Within r²SCAN, Zr3Ga2 in P4/mbm is found to have a formation energy of -0.62 eV per atom.
ordered Mg<sub>0.5</sub>Zn<sub>0.5</sub>BeTe<sub>2</sub> in I-4, No. 82 was studied in HSE06 with spin-orbit coupling where it matters, averaged at 300 K, over all directions, where its mean hole mass in HSE06 equals 0.51 mₑ.
Within r2SCAN+rVV10, the (20-1) face of Pr<sub>3</sub>NiTe (praseodymium nickel telluride) in P2<sub>1</sub>/m, No. 11 (spin-unpolarized) is found to have a surface energy of 0.87 J/m².
Within r2SCAN+rVV10, Mg2Zn16P6Se9 in F222 is found to have a density of 4.84 g/cm³, an energy above competing phases of 40 meV/atom and a cohesive energy of 2.91 eV/atom.